First-principles data

According to r2SCAN+U, monoclinic CoLaMnO7Sr2 (Cm) has a Mn 3d electron count per atom (filled states) of 4.8, a Mn 3d-band center vs. EF (occupied states) of -4.43 eV, an O 2p electron count per atom (filled states) of 5.0 and an O 2p-band center vs. EF (occupied states) of -2.87 eV.
According to r2SCAN, orthorhombic Al3Cu2PdSc2Zr (Amm2) has a Sc 3d electron count per atom (filled states) of 1.8, a Sc 3d-band center vs. EF (occupied states) of -1.67 eV, a Zr 4d electron count per atom (filled states) of 3.2, a Zr 4d-band center vs. EF (occupied states) of -1.72 eV, a Pd 4d electron count per atom (filled states) of 9.2 and a Pd 4d-band center vs. EF (occupied states) of -4.05 eV.
According to r2SCAN, V2CrMn3 (P4/mmm) has a V 3d electron count per atom (filled states) of 3.9, a V 3d-band center vs. EF (occupied states) of -1.87 eV, a Cr 3d electron count per atom (filled states) of 5.0, a Cr 3d-band center vs. EF (occupied states) of -2.69 eV, a Mn 3d electron count per atom (filled states) of 5.7 and a Mn 3d-band center vs. EF (occupied states) of -2.78 eV.
At the r2SCAN+U level, triclinic NpO8PuY2 (P-1) shows a Pu 6d electron count per atom (filled states) of 1.4, an occupied Pu 6d band centre relative to the VBM of -3.92 eV, a Pu 5f electron count per atom (filled states) of 4.7, an occupied Pu 5f band centre relative to the VBM of -1.93 eV, an O 2p electron count per atom (filled states) of 4.7 and an occupied O 2p band centre relative to the VBM of -2.77 eV.
According to r2SCAN, Cu2SbAs (Amm2) has an As 4s electron count per atom (filled states) of 1.8, an As 4s-band center vs. EF (occupied states) of -10.96 eV, an As 4p electron count per atom (filled states) of 3.7 and an As 4p-band center vs. EF (occupied states) of -3.58 eV.
According to r2SCAN, Sc2Ga3Al (Fmmm) has an Al 3p electron count per atom (filled states) of 2.2 and an Al 3p-band center vs. EF (occupied states) of -3.64 eV.
According to r2SCAN, hexagonal Au4SnY (P6/mmm) has a Sn 5p electron count per atom (filled states) of 2.8 and a Sn 5p-band center vs. EF (occupied states) of -3.37 eV.
According to r2SCAN, rhombohedral Eu3O6Sb (R-3) has a Sb 5p electron count per atom (filled states) of 1.1, a Sb 5p-band center vs. EF (occupied states) of -6.99 eV, an O 2p electron count per atom (filled states) of 4.9 and an O 2p-band center vs. EF (occupied states) of -4.73 eV.